Computed values

| compound | space group | system | theory | net unpaired spin inside the atomic Voronoi polyhedron [electrons] |
|---|---|---|---|---|
| diamond cubic Si | Fd-3m | Ti at an interstitial site (Ti_i), charge +2, spin 1, about C3v symmetry, nucleus: Si with 4 Si at 2.34 to 2.47 Å and 1 Ti at 2.48 Å, 2.48 Å from the atom with the most spin, mean of 3 alike | DD-PBE0 on HSE06 geometries | 0.030 |